When the reaction Ru(C2H5)Cp(CO)2* + O* → Ru(C2H5)Cp(CO)* + CO2* on Ru(0001) precovered with 7.5 O per nm² (1.59 nm² cell) is calculated with harmonic transition-state theory on RPBE//rev-vdW-DF2 (remark: an adsorbed state may be short-lived; the barrier may be too low, as DFT didn't follow the whole path; may be too fast, as any rise to the separated fragments isn't counted), the log10 of the forward rate constant in s⁻¹ (200 °C, per site at unit coverages) is -4.4, the log10 of the forward rate constant in s⁻¹ (300 °C, per site at unit coverages) is -1.3 and the log10 of the forward rate constant in s⁻¹ (400 °C, per site at unit coverages) is 0.9.
When splitting of chemisorbed CNH₂ into adsorbed CNH and a hydrogen adatom on Al-terminated Al₃Ta(110) is calculated with harmonic transition-state theory on RPBE//rev-vdW-DF2, the log10 of the forward rate constant in s⁻¹ (200 °C) is 2.1, the log10 of the forward rate constant in s⁻¹ (300 °C) is 4.1 and the log10 of the forward rate constant in s⁻¹ (400 °C) is 5.5.
We ran harmonic transition-state theory on RPBE//rev-vdW-DF2 on the reaction RhF2* → RhF* + F* on Rh(111) (remark: no saddle, as the path falls straight to the products) and found that its log10 of the forward rate constant in s⁻¹ (200 °C) is 11.7, its log10 of the forward rate constant in s⁻¹ (300 °C) is 12.0, its log10 of the forward rate constant in s⁻¹ (400 °C) is 12.3 and its log10 of the backward rate constant in s⁻¹ (300 °C, per site at unit coverages) is 11.8.
When the reaction Ir(EtCp)(chd)* → Ir(EtCp)* + chd* on Ir(111) precovered with 1.2 (EtCp) per nm² (1.61 nm² cell, chd: 1,3-cyclohexadiene) is calculated with harmonic transition-state theory on RPBE//rev-vdW-DF2 (remark: may be too fast, as any rise to the separated fragments isn't counted; the reactant is unbound in this method, so this means little), the log10 of the forward rate constant in s⁻¹ (200 °C) is -26.6, the log10 of the forward rate constant in s⁻¹ (300 °C) is -20.0 and the log10 of the forward rate constant in s⁻¹ (400 °C) is -15.3.
We ran harmonic transition-state theory on r²SCAN+rVV10//rev-vdW-DF2 on the reaction CH₃CH₂OH* + F* → CH₃CH₂O* + HF* on the Mo(110) surface (remark: the same calculation in rev-vdW-DF2 missed its lab check on barriers; a lower minimum lies just before the saddle) and found that its log10 of the forward rate constant in s⁻¹ (200 °C, per site at unit coverages) is 8.5, its log10 of the forward rate constant in s⁻¹ (300 °C, per site at unit coverages) is 9.4 and its log10 of the forward rate constant in s⁻¹ (400 °C, per site at unit coverages) is 9.9.
When the reaction SiBr* → Br* + Si* on Mo/Si-terminated tetragonal MoSi2(110) is calculated with harmonic transition-state theory on r²SCAN+rVV10//rev-vdW-DF2 (remark: the same calculation in rev-vdW-DF2 missed its lab check on barriers), the log10 of the forward rate constant in s⁻¹ (200 °C) is 11.6, the log10 of the forward rate constant in s⁻¹ (300 °C) is 11.7, the log10 of the forward rate constant in s⁻¹ (400 °C) is 11.8 and the log10 of the backward rate constant in s⁻¹ (300 °C, per site at unit coverages) is 7.4.
We ran harmonic transition-state theory on r²SCAN+rVV10//rev-vdW-DF2 on the reaction Al(CH3CH(CH2)CH3)(Me-amd)* → Al(Me-amd)* + CH3CH(CH2)CH3* on Al-terminated θ-CuAl2(001) (Me-amd: N,N'-dimethylacetamidinate) (remark: the same calculation in rev-vdW-DF2 missed its lab check on barriers) and found that its log10 of the forward rate constant in s⁻¹ (200 °C) is 3.6, its log10 of the forward rate constant in s⁻¹ (300 °C) is 5.1, its log10 of the forward rate constant in s⁻¹ (400 °C) is 6.2 and its log10 of the backward rate constant in s⁻¹ (300 °C, per site at unit coverages) is 10.1.
When the reaction SiH3F* → SiH3* + F* on Si-terminated C54-TiSi2(111) is calculated with harmonic transition-state theory on RPBE//rev-vdW-DF2 (remark: the saddle has no imaginary mode on a rigid slab), the log10 of the forward rate constant in s⁻¹ (200 °C) is 6.2, the log10 of the forward rate constant in s⁻¹ (300 °C) is 7.2, the log10 of the forward rate constant in s⁻¹ (400 °C) is 7.9, the log10 of the backward rate constant in s⁻¹ (300 °C, per site at unit coverages) is 6.7 and the log10 of the reaction probability per collision from the gas (300 °C) is -9.5.
When CHNH(a) → HCN(a) + H(a) on RhAl(110)-Al/Rh is calculated with harmonic transition-state theory on r²SCAN+rVV10//rev-vdW-DF2 (remark: the same calculation in rev-vdW-DF2 missed its lab check on barriers; further bonds break past the saddle), the log10 of the forward rate constant in s⁻¹ (200 °C) is -0.9, the log10 of the forward rate constant in s⁻¹ (300 °C) is 1.8, the log10 of the forward rate constant in s⁻¹ (400 °C) is 3.7 and the log10 of the backward rate constant in s⁻¹ (300 °C, per site at unit coverages) is 0.2.
We ran harmonic transition-state theory on r²SCAN+rVV10//rev-vdW-DF2 on the reaction TiI* + H* → Ti* + HI* on Al-terminated γ-TiAl(110) (remark: the same calculation in rev-vdW-DF2 missed its lab check on barriers; the energy of spin polarization is rev-vdW-DF2's; no saddle was found on the path; the slab's lower magnetic state isn't used) and found that its log10 of the forward rate constant in s⁻¹ (200 °C, per site at unit coverages) is -15.8, its log10 of the forward rate constant in s⁻¹ (300 °C, per site at unit coverages) is -10.5 and its log10 of the forward rate constant in s⁻¹ (400 °C, per site at unit coverages) is -6.7.
We ran harmonic transition-state theory on optB88-vdW//rev-vdW-DF2 on SiH₃Cl(a) → SiH₃(a) + Cl(a) on CoSi₂(110)-Co/Si (remark: the same calculation in rev-vdW-DF2 missed its lab check on barriers; it probably has a faster way to split) and found that its log10 of the forward rate constant in s⁻¹ (200 °C) is 7.0, its log10 of the forward rate constant in s⁻¹ (300 °C) is 8.0, its log10 of the forward rate constant in s⁻¹ (400 °C) is 8.7, its log10 of the backward rate constant in s⁻¹ (300 °C, per site at unit coverages) is 2.1 and its log10 of the reaction probability per collision from the gas (300 °C) is -3.5.
When Al(N(CH₃)₂)2* → Al(N(CH₃)₂)* + N(CH₃)₂* on the Al/Co-terminated CoAl(110) surface is calculated with harmonic transition-state theory on RPBE//rev-vdW-DF2, the log10 of the forward rate constant in s⁻¹ (200 °C) is 8.6, the log10 of the forward rate constant in s⁻¹ (300 °C) is 9.5, the log10 of the forward rate constant in s⁻¹ (400 °C) is 10.1 and the log10 of the backward rate constant in s⁻¹ (300 °C, per site at unit coverages) is 8.0.
We ran harmonic transition-state theory on optB88-vdW//rev-vdW-DF2 on the surface reaction Al(CH₃)(ads) + H(ads) → Al(ads) + CH₄(ads) on Al-terminated RuAl(100) (remark: the same calculation in rev-vdW-DF2 missed its lab check on barriers; a lower minimum lies just before the saddle) and found that its log10 of the forward rate constant in s⁻¹ (200 °C, per site at unit coverages) is -2.6, its log10 of the forward rate constant in s⁻¹ (300 °C, per site at unit coverages) is 0.2 and its log10 of the forward rate constant in s⁻¹ (400 °C, per site at unit coverages) is 2.2.
We ran harmonic transition-state theory on rev-vdW-DF2 on the dissociation step CNH₂(ad) → NH₂(ad) + C(ad) on RhSi(011) with silicon termination (MnP-type unit cell with b < a < c) (remark: this method missed its lab check on barriers) and found that its log10 of the forward rate constant in s⁻¹ (200 °C) is -1.2, its log10 of the forward rate constant in s⁻¹ (300 °C) is 1.3, its log10 of the forward rate constant in s⁻¹ (400 °C) is 3.0 and its log10 of the backward rate constant in s⁻¹ (300 °C, per site at unit coverages) is 0.5.
We ran harmonic transition-state theory on rev-vdW-DF2 on the reaction TaH3Cp2* → TaH2Cp2* + H* on Si-terminated TaSi2(10-12) (remark: this method missed its lab check on barriers; it probably has a faster way to split) and found that its log10 of the forward rate constant in s⁻¹ (200 °C) is 10.5, its log10 of the forward rate constant in s⁻¹ (300 °C) is 10.9, its log10 of the forward rate constant in s⁻¹ (400 °C) is 11.1, its log10 of the backward rate constant in s⁻¹ (300 °C, per site at unit coverages) is 2.8 and its log10 of the reaction probability per collision from the gas (300 °C) is 0.0.
We ran harmonic transition-state theory on r²SCAN+rVV10//rev-vdW-DF2 on H abstraction from adsorbed BHOC(CH₃)(CHC(CH₃)(O)), giving BOC(CH₃)(CHC(CH₃)(O))* + H*, on Ni(111) (remark: the same calculation in rev-vdW-DF2 missed its lab check on barriers) and found that its log10 of the forward rate constant in s⁻¹ (200 °C) is 11.3, its log10 of the forward rate constant in s⁻¹ (300 °C) is 11.8, its log10 of the forward rate constant in s⁻¹ (400 °C) is 12.1 and its log10 of the backward rate constant in s⁻¹ (300 °C, per site at unit coverages) is 11.1.
When the BO(a) → B(a) + O(a) dissociation step on the Si-terminated (112) facet of tetragonal WSi₂ is calculated with harmonic transition-state theory on rev-vdW-DF2 (remark: this method missed its lab check on barriers; the surface itself rearranges; a lower path, on which other bonds change too, may exist; the barrier may be too low, as DFT didn't follow the whole path), the log10 of the forward rate constant in s⁻¹ (200 °C) is -4.5, the log10 of the forward rate constant in s⁻¹ (300 °C) is -1.5 and the log10 of the forward rate constant in s⁻¹ (400 °C) is 0.7.
When the reaction Cu(Me-amd)* + H* → Cu* + HMe-amd* on Cu(111) (HMe-amd: N,N'-dimethylacetamidine, Me-amd: N,N'-dimethylacetamidinate) is calculated with harmonic transition-state theory on rev-vdW-DF2 (remark: this method missed its lab check on barriers; the saddle is only one stage's, and another may be higher; DFT didn't follow the whole path), the log10 of the forward rate constant in s⁻¹ (200 °C, per site at unit coverages) is 6.0, the log10 of the forward rate constant in s⁻¹ (300 °C, per site at unit coverages) is 7.3, the log10 of the forward rate constant in s⁻¹ (400 °C, per site at unit coverages) is 8.3 and the log10 of the backward rate constant in s⁻¹ (300 °C, per site at unit coverages) is 7.5.
We ran harmonic transition-state theory on r²SCAN+rVV10//rev-vdW-DF2 on (CH₃)₃CNH₂(a) → CH₃C(CH₂)(CH₃)NH₂(a) + H(a) on TiN(100)-N/Ti (remark: the same calculation in rev-vdW-DF2 missed its lab check on barriers) and found that its log10 of the forward rate constant in s⁻¹ (200 °C) is -1.1, its log10 of the forward rate constant in s⁻¹ (300 °C) is 1.2, its log10 of the forward rate constant in s⁻¹ (400 °C) is 2.8, its log10 of the backward rate constant in s⁻¹ (300 °C, per site at unit coverages) is 6.3 and its log10 of the reaction probability per collision from the gas (300 °C) is -6.0.
When the reaction SiN(CH3)2* + H* → HN(CH3)2* + Si* on Si-terminated IrSi(011) (axes b < a < c) is calculated with harmonic transition-state theory on rev-vdW-DF2 (remark: this method missed its lab check on barriers), the log10 of the forward rate constant in s⁻¹ (200 °C, per site at unit coverages) is 3.1, the log10 of the forward rate constant in s⁻¹ (300 °C, per site at unit coverages) is 4.9, the log10 of the forward rate constant in s⁻¹ (400 °C, per site at unit coverages) is 6.1 and the log10 of the backward rate constant in s⁻¹ (300 °C, per site at unit coverages) is 4.7.
We ran harmonic transition-state theory on rev-vdW-DF2 on the reaction cyclo[C(CH3)(SiH)CHCHCHCH]* → (MeCp)* + SiH* on Si-terminated PtSi(011) (axes b < a < c) (remark: this method missed its lab check on barriers) and found that its log10 of the forward rate constant in s⁻¹ (200 °C) is 7.3, its log10 of the forward rate constant in s⁻¹ (300 °C) is 8.4, its log10 of the forward rate constant in s⁻¹ (400 °C) is 9.2 and its log10 of the backward rate constant in s⁻¹ (300 °C, per site at unit coverages) is 8.3.
We ran harmonic transition-state theory on optB88-vdW//rev-vdW-DF2 on the reaction CNH* → NH* + C* on Ni/Si-terminated NiSi(010) (axes b < a < c) (remark: the same calculation in rev-vdW-DF2 missed its lab check on barriers) and found that its log10 of the forward rate constant in s⁻¹ (200 °C) is 1.7, its log10 of the forward rate constant in s⁻¹ (300 °C) is 3.7, its log10 of the forward rate constant in s⁻¹ (400 °C) is 5.1 and its log10 of the backward rate constant in s⁻¹ (300 °C, per site at unit coverages) is -3.4.